First-principles data

- TaTiB4 in P6/mmm: HSE06 N(E) within ~0.2 eV of EF 0.190 states/eV per atom
- HfZrSi2 in Amm2: PBEsol bulk modulus K 156 GPa
- magnesium germanium nitride in R-3m, -2% biaxial strain in the (10-10) plane: r2SCAN c-axis lattice parameter 14.57 Å, calculated density 5.696 g/cm^3, mean nearest-neighbour (NN) spacing 2.040 Å, minimum first-shell distance around Mg 2.148 Å, distance from Mg to its farthest first-shell neighbor 2.181 Å, strain along the (10-10) plane normal 0.877 % [measured: unstrained MgGeN2 (Pna21): density = 4.41 g/cm³ (X-ray density, X-ray powder diffraction)]
- MoCdInF6 in P312: r2SCAN cell parameter a 5.850 Å, calculated density 4.442 g/cm^3, mean nearest-neighbour (NN) spacing 2.157 Å
- CdHgS2 in P-4m2, at 8 GPa: HSE06 theoretical lowest direct bandgap 1.342 eV
- Sc2AgIn in Fm-3m: AM05 theoretical bandgap energy 0.0 eV
- ZrScFePd in I4/mmm: PET-OMat-S (machine-learned potential) vt (polycrystal) 2.480 km/s, Debye temperature from elastic constants 322.6 K
- ZnSc2GeN4 in I-4: HSE06 theoretical bandgap energy 4.0 eV
- SrZnAg in P-6m2, on the lattice of SrAuAg: PBEsol (remark: doubtful) ⟨vF⟩ 5.688 10⁵ m/s, out-of-plane (c-axis) ρλ product 21.41 10⁻¹⁶ Ω m²
- AlB3Sb4 in R3m: PBEsol (remark: without LO-TO splitting) highest phonon wavenumber at q = 0 (without LO–TO splitting) 589 1/cm
- ZnPtPd2 in P4/mmm: r2SCAN (remark: doubtful) ⟨vF⟩ 3.692 10⁵ m/s
- hexagonal diamond Si in P63/mmc, -3% biaxial strain in the (10-10) plane: r2SCAN lowest optical-branch frequency at the BZ center (negative for an imaginary mode) 90.39 1/cm, direction-averaged lattice contribution to the thermal conductivity at 300 K 129.1 W/mK, phonon thermal conductivity κph in the plane normal to c at 300 K 136.0 W/mK, κph ∥ c at 300 K 115.1 W/mK, isotropic average of the lattice thermal conductivity tensor at 300 K in the absence of isotopic disorder 136.0 W/mK [measured: unstrained Si (cubic, Fd-3m): thermal conductivity = 149 W/(m K) (single crystal); unstrained Si (diamond, Fd-3m): thermal conductivity = 1.48 W/(cm K) (300 K), thermal conductivity = 1.5 W/(cm K)]